| Crystal | Space group | System | Functional | Remark | Result |
|---|---|---|---|---|---|
| zinc-blende GaAs | F-43m | As on Ga's site next to Te on As's site, in its lowest form at each charge | DFT-HSE06 | - | relaxation volume in charge state 0 18.2 Å3; dE_f/dε for biaxial strain in the (001) plane, tension positive, q = 0 -94 meV/%; lowest slope of formation energy vs. tensile strain among defect orientations, uniaxial stress along [110], charge 0 -48 meV/%; strain sensitivity of the defect formation energy under [110] uniaxial tensile stress, signed maximum over orientations (q = 0) -44 meV/% |
| a-InGaO (In:Ga = 1:5) | - | In atom (bonded to 5 O; 3.42 Å from the defect) at an O vacancy (charge +2; the missing O was bonded to 3 Ga; nearest metals Ga at 2.2 Å, Ga at 2.3 Å, Ga at 2.3 Å, Ga at 3.4 Å and In at 3.4 Å) | DFT-r2SCAN | not checked against measurements; a learned potential made the glass; without the cell's charged background, about 0.2 eV higher per unit of positive charge; with the core hole its sign may differ | initial-state In 1s core-level binding energy shift relative to the In average in the defect-free film 0.27 eV; initial-state ΔBE(In 1s) vs. the same atom without the defect 0.18 eV |
| adlayer of atomic Cu on Al/Cu-terminated θ-CuAl2(101) | - | lateral cell area: 1.41 nm² | r²SCAN+rVV10//rev-vdW-DF2 | not checked against measurements; the surface itself rearranges; may be far too high, as forms that rebuild the surface were set aside | average formation energy per adsorbate at a coverage of 8.5 nm⁻², relative to bulk Cu -0.05 eV |
| SiH(CH3)3 + SiH4 → SiH2(CH3)2 + SiH3CH3 (gas-phase ligand exchange) | - | - | PBE0-D3(BJ)//ωB97X-D3(BJ) | not checked against measurements | activation enthalpy ΔH‡ at 298 K for the singlet pathway from isolated reactants 270.1 kJ/mol |
| α-Al2O3 | R-3c | Hf on Al's site next to a vacancy of O, charge 0, spin 1/2, about C1 symmetry, nucleus: O with 4 Al at 1.85 to 2.02 Å, 3.27 Å from the atom with the most spin | DFT-HSE06 | - | ¹⁷O Fermi contact term -29.7 MHz; electron–nuclear dipolar coupling constant T for ¹⁷O (A∥ = A_iso + 2T) -4.97 MHz; ¹⁷O quadrupole coupling constant 2.29 MHz; asymmetry parameter η 0.53; spin-up minus spin-down electron count in the atom's Voronoi cell 0.043 electrons; s contribution to the site's PAW-sphere spin magnetisation 0.003 electrons |
| a-InZnO (In:Zn = 1:3) | - | O atom (bonded to 1 In and 3 Zn; to 1 In and 4 Zn without the defect; 2.77 Å from the defect) at an O vacancy holding one H (charge -1; as H on metal; the missing O was bonded to 1 In and 3 Zn; nearest metals In at 1.7 Å, Zn at 1.9 Å, Zn at 2.0 Å, Zn at 2.2 Å and Zn at 3.1 Å) | DFT-r2SCAN | such values missed their lab check; a learned potential made the glass; it may ionize in a larger cell; metals trap two of the electrons, and in HSE06 such forms are almost never as stable as charge +1 | ¹⁷O quadrupolar coupling constant C_Q 2.69 MHz; electric field gradient asymmetry parameter 0.28 |
| gas-phase protolysis MoH2(EtCp)2 + HCl → MoH(EtCp)2Cl + H2 | - | - | ωB97X-D3(BJ) | - | bond length r(Mo–H) (reactant 1, reacting bond) 1.67 Å; Mayer's bond order for the reacting molybdenum-hydrogen bond in the first-listed reactant 0.84; atomic charge of Mo in the first reactant from Hirshfeld population analysis 0.35 e; length of the reacting H–Cl bond in the second reactant 1.28 Å; second-reactant Mayer bond order for the H–Cl bond that undergoes reaction 0.99 |
| SiH2I2* → SiHI2* + H* on δ-Ni2Si(100) (axes b < a < c), Ni termination, 22.9 Ni per nm² precoverage | - | lateral cell area: 1.05 nm² | RPBE//rev-vdW-DF2 | the saddle is mainly another motion than the bond's breaking; further bonds break past the saddle | energy of the activated complex relative to the reactant in the gas phase -0.16 eV |
| bare β-Si3N4(0001) | - | Cl atom (bonded to Ta, and to Si of the surface; Cl-Ta 2.85 Å, Cl-surface Si 2.08 Å) of intact adsorbed TaCl5, coverage 0.67 per nm² | PBEsol ΔSCF on r²SCAN+rVV10 geometries | not checked against measurements; the surface is metastable, as it has a lower form; partly dissociated, with a bond stretched by over 18% | Cl 2p3/2 binding energy shift with respect to the mean Cl bonded to Ta in the free TaCl5 molecule (5 atoms) -0.14 eV |
| amorphous oxide with a metal composition of In:Ga:Zn = 2:1:1 | - | O atom (neighbours Ga at 1.86 Å (which has 4 O), In at 2.10 Å (5 O), Zn at 2.12 Å (4 O), In at 2.53 Å (6 O)), defect-free quenched configuration #6, spectral broadening 1 eV, measured ZnO peak used as the energy calibration standard | LAK with a full core hole on r²SCAN geometries | not checked against measurements; a learned potential made the glass | O K-edge σ_abs at peak 1 of 4 0.97 Mb; O K-edge XANES peak height (absolute cross section, 2nd of 4 peaks) 0.81 Mb; maximum cross-section of the 3rd of 4 peaks in the O K-edge absorption spectrum 0.81 Mb; σ_abs at the 4th of 4 O K-edge maxima 0.46 Mb |
| the reaction Al(N(CH3)2)2(Cp)* → Al(N(CH3)2)(Cp)* + N(CH3)2* on Al-terminated D023-ZrAl3(110) | - | - | RPBE//rev-vdW-DF2 | - | transition-state energy relative to the adsorbed reactant 0.36 eV; energy of the activated complex relative to the reactant in the gas phase -0.75 eV |
| hexagonal lanthanum sesquioxide | #164 | Zr-on-La substitution paired with H at an interstitial site, q = +2, 4-fold coordinated O site, host O–La bond lengths 2.37–2.45 Å | DFT-r2SCAN | - | Q_O (Bader, single atom at r = 3.8 Å from the defect centre) -1.37 e; Q_La (Bader, single atom at r = 4.9 Å from the defect centre) 2.10 e |
| a-GaZnO (Ga:Zn = 5:1) | - | O atom (bonded to 3 Ga; 2.82 Å from the defect) at interstitial H (charge -1; as a hydroxyl; nearest metals Ga at 2.3 Å, Ga at 2.5 Å, Ga at 2.6 Å, Zn at 2.7 Å and Ga at 2.9 Å) | DFT-r2SCAN | such values missed their lab check; a learned potential made the glass; metals trap two of the electrons | ¹⁷O quadrupolar coupling constant C_Q 4.63 MHz; electric field gradient asymmetry parameter 0.28 |
| a-InGaO (In:Ga = 1:1) | - | In atom (bonded to 6 O at 2.10 to 2.55 Å), quenched structure 5, no defects | LAK on r²SCAN geometries | such values missed their lab check, which had only other elements; a learned potential made the glass | QCC C_Q for In-115 265 MHz |
| Ti(CH3)Cl3/SiH4 process 8 Ti(CH3)Cl3 (gas) + 2 SiH4 (gas) -> TiSi2 (solid) + 3 TiCl4 (gas) + 4 TiCl3 (gas) + 8 CH4 (gas) | - | - | r²SCAN+rVV10//rev-vdW-DF2 | this method missed its lab check, putting depositions too far uphill | ΔE_elec of reaction -4.08 eV; free energy of reaction, ΔGr, at 200 °C and a partial pressure of 1 bar for each gas -5.92 eV; free energy of reaction, ΔGr, at 300 °C and a partial pressure of 1 bar for each gas -6.43 eV; free energy of reaction, ΔGr, at 400 °C and a partial pressure of 1 bar for each gas -6.90 eV |
| a shorted capacitor of polar (Pca21) Hf0.5Zr0.5O2 (111) between Rh(111) electrodes | - | 6 cation planes thick, ordered alloy, fcc Rh strained to fit the film, abrupt single-domain model, polarization counted from cubic fluorite, with 1/2 H added for each outermost cation at its top interface, polarized away from the top interface, planes counted from the interface that the polarization points away from | r²SCAN+rVV10 | not checked against measurements | layer-resolved density of states at EF for cation layer 1 0.034 per eV per cation; layer-resolved density of states at EF for cation layer 2 0.0019 per eV per cation; layer-resolved density of states at EF for cation layer 3 0.00012 per eV per cation; layer-resolved density of states at EF for cation layer 4 0.00019 per eV per cation; layer-resolved density of states at EF for cation layer 5 0.0038 per eV per cation; layer-resolved density of states at EF for cation layer 6 0.068 per eV per cation |
| a-InGaO (In:Ga = 1:2) | - | O atom (bonded to 3 Ga; 3.50 Å from the defect) at interstitial H (charge -1; as a hydroxyl; nearest metals Ga at 2.5 Å, Ga at 2.6 Å, In at 2.8 Å, In at 3.0 Å and In at 3.1 Å) | DFT-r2SCAN | not checked against measurements; a learned potential made the glass; metals trap two of the electrons, and in HSE06 such forms are almost never as stable as charge +1; includes a lasting rearrangement of the glass; without the cell's charged background, about 0.2 eV higher per unit of positive charge; with the core hole its sign may differ | initial-state O 1s core-level binding energy shift relative to the O average in the defect-free film 0.57 eV; initial-state ΔBE(O 1s) vs. the same atom without the defect -0.22 eV |
| O vacancy with 2 added H atoms near the monoclinic HfO2(001)/amorphous SiO2 interface | - | at a depth of 6.2 Å in amorphous SiO2 from interface 1 | DFT-HSE06 | one site in one model; a metastable level; the passivant doesn't stay bonded at the defect; includes a wider rearrangement of the stack; an unsure charge correction; its depth differs with its charge; this method missed its lab check | trap level Et(+4/+2) above EV of monoclinic HfO2 3.99 eV |
| decomposition of surface-bound CF3C(O)CC(CF3)O to surface-bound CF2C(O)CC(CF3)O and fluorine adatom on Rh(100) | - | - | harmonic transition-state theory on RPBE//rev-vdW-DF2 | - | log10 kf(200 °C) in s⁻¹ 1.1; log10 kf(300 °C) in s⁻¹ 3.2; log10 kf(400 °C) in s⁻¹ 4.7; log10 of the reverse rate coefficient in s⁻¹ per surface site at 300 °C, for unit coverages of the reacting species 4.2 |
| a-GaZnO (Ga:Zn = 2:1) | - | O atom (bonded to 2 Ga and 1 Zn; 2.94 Å from the defect) at an O vacancy (charge 0; the missing O was bonded to 2 Ga and 1 Zn; nearest metals Ga at 1.5 Å, Ga at 1.6 Å, Zn at 2.4 Å, Zn at 3.1 Å and Ga at 3.2 Å) | HSE06 on r²SCAN geometries | such values missed their lab check; a learned potential made the glass | ¹⁷O quadrupolar coupling constant C_Q 4.71 MHz |
| ZrSiO4 | I41/amd | vacancy of O, charge +1, spin 1/2, about Cs symmetry, nucleus: Si with 3 O at 1.61 Å, with the most spin | DFT-HSE06 | this charge is never the stable one | spin-up minus spin-down electron count in the atom's Voronoi cell 0.525 electrons; s contribution to the site's PAW-sphere spin magnetisation 0.055 electrons; p-orbital spin population in the atom's PAW sphere 0.111 electrons; d-orbital spin population in the atom's PAW sphere 0.025 electrons |
| hydroxylated (-111) surface of monoclinic HfO2 with 2.3 terminal and 2.3 bridging OH groups per nm² | - | C atom (bonded to O and Co; C-O 1.16 Å, C-Co 1.73 Å) of intact adsorbed Co(CO)3(NO), adsorption density 0.76 nm⁻² | r²SCAN on r²SCAN+rVV10 geometries | a bond of the surface opens; less sure, as electrons probably drifted into a level that the hole pulls down | atoms-in-molecules (AIM) charge on C with the core vacancy present and its charge counted 0.37 e; increase in the adsorbate's Bader electron population with the core hole (an overestimate of the charge transfer) 0.21 |
| Y-doped polar orthorhombic HfO2 (Pca2₁) with Y on 12.5% of cation sites and charge-compensating vacancies on 3.12% of O sites | - | in-plane lattice fixed to the polar phase's (111) plane at +2% biaxial strain, most stable orientation of this phase, one Hf28Y4O62 special quasirandom structure | DFT (LDA) | not checked against measurements | theoretical Eg (counting any defect levels) 3.79 eV |
| amorphous Ga2O3 | - | Ga atom (bonded to 4 O; 3.96 Å from the defect) at an O vacancy (charge 0; the missing O was bonded to 4 Ga; nearest metals Ga at 1.2 Å, Ga at 1.7 Å, Ga at 2.2 Å, Ga at 2.5 Å and Ga at 3.5 Å) | LAK on r²SCAN geometries | such values missed their lab check; a learned potential made the glass | NQCC C_Q for Ga-71 11.1 MHz |
| the aqueous cleavage of the Si-Si bond of Si(SiH3)(OH)2-SiH3 (a cluster model of silicon) by HF2⁻ | - | 1 further explicit water, etchant at 1 mol/L, associative path | ωB97M-V/C-PCM//B3LYP-D4 | this method missed its lab check; with so few waters the separated reactants lie too high, so the etchant seems too reactive | Gibbs free energy of association of the separated reactants into the reactant complex at 25 °C 5.1 kJ/mol; ΔG for forming the first intermediate, an adduct, from the separate reactants at 25 °C 22.4 kJ/mol; ΔG‡ of TS2 (Si–Si scission, 25 °C) measured from the separated reactants 47.8 kJ/mol; second-intermediate free energy referenced to the free reactants (bond broken, entering group bonded to the centre, 25 °C) 29.5 kJ/mol; ΔG(separated reactants → TS3) at 25 °C with 2 H transfers in TS3 29.2 kJ/mol; G(product complex) − G(separated reactants) at 25 °C -108.1 kJ/mol |
| rutile GeO2 | P42/mnm | Cu on Ge's site, charge -2, spin 1/2, about C2h symmetry, nucleus: O with 2 Ge at 1.82 to 1.83 Å and 1 Cu at 1.95 Å, 1.95 Å from the atom with the most spin, mean of 2 alike | DFT-HSE06 | - | ¹⁷O Fermi contact term -54.8 MHz; electron–nuclear dipolar coupling constant T for ¹⁷O (A∥ = A_iso + 2T) -10.6 MHz; ¹⁷O quadrupole coupling constant 7.40 MHz; asymmetry parameter η 0.81; spin-up minus spin-down electron count in the atom's Voronoi cell 0.057 electrons; s contribution to the site's PAW-sphere spin magnetisation 0.006 electrons |
| isomerization of the cyclic adsorbate cyclo[C(O)CCHCH2CHCCH2CH2]* to ring-opened CCHCH2CHCCH2CH2CO* on Pt(111) | - | - | harmonic transition-state theory on optB88-vdW//rev-vdW-DF2 | the same calculation in rev-vdW-DF2 missed its lab check on barriers | log10 kf(200 °C) in s⁻¹ 2.6; log10 kf(300 °C) in s⁻¹ 4.5; log10 kf(400 °C) in s⁻¹ 5.8; decadic logarithm of the backward rate coefficient in s⁻¹ at 300 °C -2.5 |
| a-InZnO (In:Zn = 5:1) | - | O atom (bonded to 3 In; to 4 In without the defect; 3.89 Å from the defect) at interstitial H (charge +1; as a hydroxyl; nearest metals Zn at 2.4 Å, In at 2.6 Å, In at 2.7 Å, In at 2.8 Å and Zn at 2.8 Å) | DFT-r2SCAN | such values missed their lab check; a learned potential made the glass | ¹⁷O quadrupolar coupling constant C_Q 3.41 MHz; electric field gradient asymmetry parameter 0.61 |
| low-density non-crystalline InGaZnO4 (mass density 5.24 g/cm³) | - | O atom (neighbours Zn at 2.06 Å (which has 4 O), In at 2.16 Å (5 O), In at 2.21 Å (3 O), In at 2.22 Å (5 O); 3.08 Å from the defect) at an O vacancy holding one H (charge 0; as H on metal; the missing O was bonded to 2 In and 1 Ga; nearest metals Ga at 1.9 Å, In at 2.3 Å, In at 2.4 Å, In at 2.9 Å and Ga at 3.2 Å) | LAK on r²SCAN geometries | not checked against measurements; a learned potential made the glass; this form is never the stable one in HSE06 | ¹⁷O a_iso -126 MHz; smallest-magnitude principal component of the oxygen-17 hyperfine interaction -112 MHz; ¹⁷O hyperfine principal value (intermediate in magnitude) -112 MHz; largest-magnitude principal value of the ¹⁷O hyperfine tensor -153 MHz |
| ZnF2 (110) surface | - | ligand transfer F* + GeCl4 → Cl* + GeFCl3, which hands Cl to a top Zn atom (originally bonded to 5 F), A = 1.65 nm² per surface cell | rev-vdW-DF2//r²SCAN+rVV10 | r2SCAN+rVV10 missed its lab check on barriers; a more strongly bound state lies off this path | maximum energy climb along the path through desorption, from any state to a later one 0.67 eV |
| titanium at the coincidence-site-lattice interface between copper (111) and tantalum-terminated rock-salt TaN(111) | - | one solute per 0.72 nm² of interface, lattice-matched at 13:9 surface cells with a 13.9° twist, mismatch strain of -2.3% and -2.3% taken up by TaN | RPBE | the same calculation in r2SCAN missed its lab check; an idealized interface, with no sites tried inside the TaN; the partner has distorted; the conductor would break within itself first | change in ideal work of separation per segregant atom, Rice-Wang thermodynamic model, segregant on the Cu fracture surface (negative if embrittling) 0.25 eV |
| bare (111)-oriented copper surface | - | Sb atom (bonded to 3 Cu of the surface) of reacted SbBr3 (split into Sb (on Cu) and 3 × Br (on Cu)), adsorption density 1.14 nm⁻² | RPBE ΔSCF on r²SCAN+rVV10 geometries | its lab check passed, but had no case like this; its calibration, in a metal, may not carry over; other products may be lower | Sb 3d5/2 core-level binding energy relative to EF (calibrated against one experimental peak) 527.08 eV |